Q: What does r²SCAN+rVV10 give for a surface Co atom (bonded to 7 Si, and to Cl and Mo of the adsorbate; 0.4 Å below the adsorbate-free surface's top heavy atom) beside reacted MoCl5 (split into Cl3Mo (on Co and Si), Cl (on Co and Si) and Cl (on Si)) on Si-terminated bare CoSi2(111) surface (outermost trilayer Si-Co-Si) (adsorbed at an areal density of 0.91/nm²) (remark: other products may be lower)?
A: The shortest Co-Si bond distance is 2.33 angstrom, the max. Co-Si bond distance is 2.47 angstrom, the Co–Cl(ads) bond length is 2.50 angstrom and the Co–Mo(ads) bond length is 2.60 angstrom.